Simulation summary

Ga2ZnTi (space group P4/mmm, no. 123) by LDA (VWN) => density of states within about 0.2 eV of the Fermi level 0.285 states/eV per atom, mean Fermi velocity 6.666 10⁵ m/s
PbGe9 (space group I-4m2, no. 119), under biaxial strain of +1% in the (100) plane, other dimensions fixed by PBEsol => density of states within about 0.2 eV of the Fermi level 0.104 states/eV per atom, energy relative to the unstrained cell 1.767 meV/atom, mean in-plane stress, positive in tension 1.320 GPa
Bi5As4Te (space group Immm, no. 71) by PBEsol => density of states within about 0.2 eV of the Fermi level 0.352 states/eV per atom
In3As2Sb (space group Immm), +3% biaxial strain in the (001) plane by TASK => density of states within about 0.2 eV of the Fermi level 0.524 states/eV per atom
HfFeAs (space group P-62m) by PBEsol (remark: not the ground state) => density of states within about 0.2 eV of the Fermi level 0.565 states/eV per atom, spin polarisation near the Fermi level -25.45 %, shear modulus (Hill average) 66.71 GPa, Young's modulus (Hill average) 177.1 GPa, elastic constant C11 216.4 GPa, elastic constant C12 108.3 GPa
NbSn2S6 (space group C2/m), +1.5% uniaxial strain along [001] by r²SCAN+rVV10 => density of states within about 0.2 eV of the Fermi level 0.197 states/eV per atom
TaHf5 (space group P-62m, no. 189) by HSE06 => density of states within about 0.2 eV of the Fermi level 0.839 states/eV per atom
Ru5Mo (space group Cmmm, no. 65), under 6 GPa by vdW-DF2 => density of states within about 0.2 eV of the Fermi level 1.254 states/eV per atom
IrYGe2 (space group Cmcm, no. 63), under 6 GPa by PBEsol => density of states within about 0.2 eV of the Fermi level 0.400 states/eV per atom
In3Ti2Sc (space group Cmmm, no. 65) by r2SCAN => density of states within about 0.2 eV of the Fermi level 0.874 states/eV per atom
Zr6GeSb (space group Pm-3, no. 200) by LDA => density of states within about 0.2 eV of the Fermi level 1.285 states/eV per atom
Sn2WS5Se (space group P3m1, no. 156) by HSE06 => density of states within about 0.2 eV of the Fermi level 0.095 states/eV per atom